Formula & Symmetry & System & Functional & Result \\
\hline
Hg1 S5 Sn4 & #166 & - & DFT (r2SCAN) & ρ 5.836 g/cm3; ⟨d$_{NN}$⟩ 2.865 angstrom; lattice parameter a 4.089 angstrom; unit-cell parameter c 49.27 angstrom; avg. NN distance at the Hg site (6 neighbors) 2.826 angstrom \\
Au2 In2 Y1 & #139 & - & DFT-PBEsol & mean atomic volume 22.2 Å³ per atom \\
Al2 In1 P3 & #156 & at 2 GPa & hybrid DFT (HSE06) & calculated smallest valence-to-conduction band gap at the same k-point 2.908 eV \\
Be1 Hg1 Te4 Zn2 & #111 & - & TM & formation enthalpy -0.25 eV per atom \\